1. diamond (carbon), Hg_{C} defect, charge -1, spin 1/2, about C3v symmetry, nucleus: C with 3 C at 1.49 Å and 1 Hg at 1.96 Å, with the most spin: DD-PBE0 on HSE06 geometries isotropic ¹³C hyperfine coupling constant 59.6 MHz, dipolar ¹³C hyperfine coupling constant T (A∥ = a_iso + 2T) 51.3 MHz, local spin population from Voronoi analysis 0.407 electrons
2. 4H-silicon carbide (P63mc), Mg_{Si}-Sc_{Si} associate, 4H polytype, charge +1, spin 2, on the hexagonal site of Si and the quasi-cubic site of Si, about Cs symmetry, nucleus: C with 2 Si at 1.82 Å, 1 Mg at 2.09 Å and 1 Sc at 2.16 Å, 3.3 Å from the atom with the most spin: DFT-HSE06 (remark: the ground state is unsure) isotropic ¹³C hyperfine coupling constant 8.08 MHz, dipolar ¹³C hyperfine coupling constant T (A∥ = a_iso + 2T) 12.2 MHz, local spin population from Voronoi analysis 0.562 electrons, s-orbital spin population in the atom's PAW sphere 0.015 electrons, p-projected spin magnetization within the atom's PAW sphere 0.294 electrons
3. baddeleyite-type hafnia, C_{O}-Sn_{Hf} associate, charge +1, spin 1/2, on the O site with 3 Hf at a mean 2.08 Å, about C1 symmetry, nucleus: C with 1 O at 1.41 Å, 1 Sn at 2.14 Å and 2 Hf at 2.31 to 2.33 Å, part of the defect and with the most spin: PBEsol on HSE06 geometries (remark: this charge is never the stable one) isotropic ¹³C hyperfine coupling constant 77.8 MHz, dipolar ¹³C hyperfine coupling constant T (A∥ = a_iso + 2T) 57.8 MHz, local spin population from Voronoi analysis 0.631 electrons
4. wurtzite aluminum nitride, C_{N}-Ca_{Al} associate, charge -1, spin 1/2, about C3v symmetry, nucleus: C with 3 Al at 1.92 Å and 1 Ca at 2.25 Å, part of the defect and with the most spin: PBEsol on HSE06 geometries isotropic ¹³C hyperfine coupling constant 40.3 MHz, dipolar ¹³C hyperfine coupling constant T (A∥ = a_iso + 2T) 57.8 MHz, local spin population from Voronoi analysis 0.655 electrons
5. h-boron nitride, C_{B}-Mg_{B} associate, at the measured lattice, charge +1, spin 1/2, about C1 symmetry, nucleus: C with 3 N at 1.31 to 1.40 Å, part of the defect, 4.02 Å from the atom with the most spin: DFT-HSE06 isotropic ¹³C hyperfine coupling constant -0.01 MHz, dipolar ¹³C hyperfine coupling constant T (A∥ = a_iso + 2T) -0.48 MHz, local spin population from Voronoi analysis -0.001 electrons